crystal & symmetry & theory & result \\
\hline
Y$_{3}$Ga$_{3}$Al$_{2}$O$_{12}$ & Ia-3d & r2SCAN meta-GGA & NN Ga–O separation 1.84 Å; NN Al–O separation 1.92 Å; NN Y–O separation 2.33 Å \\
Ni2PtSi & I4/mcm & r2SCAN meta-GGA & NN Ni–Si separation 2.30 Å; NN Pt–Si separation 2.53 Å \\
BaMgGa$_{4}$ & P6/mmm & r2SCAN meta-GGA & distance between nearest gallium atoms 2.63 Å; NN Mg–Ga separation 2.99 Å; NN Ba–Ga separation 3.56 Å \\
Hf$_{5}$Fe$_{4}$Pd & P4/mmm & r2SCAN meta-GGA & NN Hf–Fe separation 2.68 Å; NN Hf–Pd separation 2.87 Å \\
NpHfN$_{2}$Te & P2$_{1}$/m & r2SCAN meta-GGA & NN Hf–N separation 2.08 Å; NN Np–N separation 2.23 Å; NN Hf–Te separation 2.99 Å \\
AcFePuO6 & P312 & r²SCAN+U & NN Fe–O separation 2.03 Å; NN Pu–O separation 2.06 Å; NN Ac–O separation 2.54 Å \\
BiMnO(PO4) & P-1 & r²SCAN+U & NN P–O separation 1.53 Å; NN Bi–O separation 2.10 Å; NN Mn–O separation 2.10 Å \\
CsK(H6TeO6)(SO4) & P21/c & r2SCAN meta-GGA & NN H–O separation 0.99 Å; NN S–O separation 1.48 Å; NN Te–O separation 1.92 Å; NN K–O separation 2.69 Å; NN Cs–O separation 3.05 Å \\
Y4MgPdZn2 & R-3m & r2SCAN meta-GGA & NN Y–Pd separation 2.91 Å; NN Y–Zn separation 3.00 Å; NN Y–Mg separation 3.19 Å \\
Ca$_{3}$Co$_{2}$Ga$_{9}$ & Immm & r2SCAN meta-GGA & NN Co–Ga separation 2.53 Å; distance between nearest gallium atoms 2.53 Å; NN Ca–Co separation 3.03 Å; NN Ca–Ga separation 3.06 Å \\
KVTeO5 & P21/c & r2SCAN meta-GGA & NN V–O separation 1.63 Å; NN Te–O separation 1.89 Å; NN K–O separation 2.64 Å \\
Cu$_{6}$TaVSe$_{8}$ & P-4m2 & r2SCAN meta-GGA & NN V–Se separation 2.35 Å; NN Cu–Se separation 2.39 Å; NN Ta–Se separation 2.44 Å \\
Ti$_{6}$Co$_{7}$Ga$_{16}$ & I4/mmm & r2SCAN meta-GGA & NN Co–Ga separation 2.39 Å; NN Ti–Ga separation 2.60 Å \\
Li$_{2}$CuNpSe$_{4}$ & P2/m & r2SCAN meta-GGA & NN Cu–Se separation 2.53 Å; NN Li–Se separation 2.64 Å; NN Np–Se separation 2.72 Å \\
YbFe(PO$_{4}$)$_{2}$ & C2/m & r²SCAN+U & NN P–O separation 1.51 Å; NN Fe–O separation 1.92 Å; NN Yb–O separation 2.20 Å \\
HfOSCl$_{6}$ & P2$_{1}$/c & r²SCAN+rVV10 & NN O–S separation 1.48 Å; NN S–Cl separation 2.05 Å; NN Hf–O separation 2.23 Å; NN Hf–Cl separation 2.34 Å \\